Computed values

AgLaO₂ (P6₃/mmc) | MACE-MPA-0+D3(BJ) (machine-learned potential) | volume: 19.6 Å³/atom
Zr₃HfN₄ (P3̄m1), substitutional Ti impurity at the Zr site (site 1 of 3), 16.7% Ti | SCAN | density of states within about 0.4 eV of the Fermi level: 0.264 states/eV per atom
NbPbO₃ (Pm3̄m), substitutional Ga impurity at the Pb site, 1 in 8 | SCAN | density of states within about 0.4 eV of the Fermi level: 0.367 states/eV per atom
GeSb2Te4, neutral Te vacancy (next to 6 Sb) in a sheet, 28-atom cell | BLYP (remark: doubtful) | electron affinity: 4.07 eV
AlPO4 (P21), (001) surface, 13.4 Å film | GGA-PBEsol | surface energy: 0.86 J/m2
Al₅Mo(101̄0) surface (P6₃22), 4.2 Å film | LDA | work function: 4.60 eV
δ′-NbN (P63/mmc), neutral Nb vacancy, 36-atom cell | RPBE | density of states within about 0.4 eV of the Fermi level: 0.270 states/eV per atom
B2 AgSc(110) surface (Pm3̄m), 4.9 Å film | r²SCAN+rVV10 | work function: 3.74 eV
NiTh(100) surface (Pnma), 13.9 Å film | r²SCAN | work function: 2.61 eV
Ga₂PAs(112̄0) surface (P3m1), 5.9 Å film | PBEsol+D3(BJ) (remark: doubtful: it includes the strain energy of another functional's geometry) | surface energy: 1.02 J/m2
Ni3Ti-type Pd₃Hf(0001) surface, 7.0 Å film | GGA-PBE | mean distance to the nearest neighbour: 2.753 Å | distance between the film's outermost nuclei: 4.619 Å | shortest distance between two atoms: 2.711 Å
RuNi2Al3 (Cmmm), (100) surface, 8.1 Å film | PET-OMat-S (machine-learned potential) | surface energy: 1.83 J/m2
In₂NP, thin (100)-oriented layer, about 8 Å thick (on the ordered crystal's own axes) | LDA | ionization energy: 5.56 eV
ZrTa2C3 (Immm), (001) surface, 9.6 Å film | AM05 | density of states within about 0.2 eV of the Fermi level: 0.338 states/eV per atom
ZnMgSiO₄ (Imma) | GGA-PBE | lattice constant a: 5.758 Å | lattice constant b: 5.846 Å | lattice constant c: 8.194 Å | density: 4.377 g/cm³ | mean distance to the nearest neighbour: 1.800 Å | mean distance from Si to its 4 nearest neighbours: 1.679 Å
rock salt yttrium antimonide | WC | density of states within about 0.2 eV of the Fermi level: 0.147 states/eV per atom
IrCu (P-6m2), (11-20) surface, 5.3 Å film | GGA-PBEsol | surface energy: 2.59 J/m2
manganese diboride (P6/mmm), neutral B vacancy, 24-atom cell, B-rich | MACE-MPA-0 (machine-learned potential) | formation energy: 0.14 eV
Bi₃Co (Pnma), substitutional In impurity at the Bi site (site 3 of 3), 4.17% In | GGA-PBE | lattice constant a: 8.890 Å | lattice constant b: 4.096 Å | lattice constant c: 11.76 Å | mean distance from the doped site to its nearest neighbour: 2.795 Å | change in volume per atom: -0.760 %
cadmium cyanamide (C2/m) | GGA-PBEsol (remark: doubtful) | hole mass (harmonic mean over directions): 0.819 m_e
Zn₂Mg₂STe₃(010) surface (Cm), 8.5 Å film | PET-OMAD-S (machine-learned potential) | surface energy: 0.28 J/m2
YLa₅O₉ (Cm), neutral Li interstitial, 30-atom cell | GGA-PBE | computed widest gap near the Fermi level: 3.219 eV | computed gap between filled and empty levels: 0.317 eV
AlGaN₂ (P4/mmm) | GGA-PBEsol | lattice constant a: 2.926 Å | lattice constant c: 4.142 Å | density: 5.840 g/cm³ | mean distance to the nearest neighbour: 2.069 Å | shortest distance between two atoms: 2.069 Å
SnCdMgGeO₆ (R3) | HSE06@PBE | computed band gap: 3.15 eV
hafnium titanate(100) surface (P2₁), 4.9 Å film | PBE+U | ionization energy: 7.26 eV
In12P6As3BiSb2 (P1) | PET-OMat-S (machine-learned potential) | transverse speed of sound in a polycrystal: 2.158 km/s | elastic Debye temperature: 230.6 K
GeSiO₄ (P2₁) | BLYP | volume: 15.2 Å³/atom
WSiC2 (P3m1), Sc substituting for W (site 1 of 3), 16.7% Sc | r²SCAN+D3(BJ)-ATM | density of states within about 0.4 eV of the Fermi level: 0.347 states/eV per atom
γ-silicon nitride (Fd3̄m) | LDA | computed band gap: 3.24 eV; vs experiment: band gap 5.05 eV (γ, spinel, direct)
3C-silicon carbide(110) surface, 9.3 Å film, hydrogen-capped | r²SCAN | computed band gap: 2.41 eV; vs experiment: bulk SiC (β (cubic, diamond-type), F-43m): band gap 2.2 eV
C40 chromium disilicide(0001) surface (P6₂22), 10.6 Å film | GGA-PBE (remark: doubtful) | mean distance to the nearest neighbour: 2.407 Å | distance between the film's outermost nuclei: 8.584 Å | shortest distance between two atoms: 2.339 Å
CoFeB (Ima2) | r²SCAN | net magnetic moment: 1.21 μB/atom